{"compound": "Zr4TiC5", "space_group": "C2/m", "system": "(100) surface, 19.0 Å film", "method": "PW91", "remark": "doubtful: it includes the strain energy of another functional's geometry", "surface energy σ [J m⁻²]": 3.7}
{"compound": "VSnS₂Se₂", "space_group": "Pm", "system": "2D sheet, 2 layers thick", "method": "PBE+D3(BJ)", "N(E) within ~0.2 eV of E_F [states/eV per atom]": 0.466, "degree of spin polarisation around E_F [%]": 53.43, "largest local magnetic moment (spin contribution) [Bohr magnetons]": 0.879}